DFT results

[rev-vdW-DF2] SiF2/t-MoSi2(112) (Si-terminated) (remark: this method missed its lab check): adsorption energy (negative if bound) = -1.79 eV, formation energy (against HF(g), SiH4(g) and H2(g)) = -2.88 eV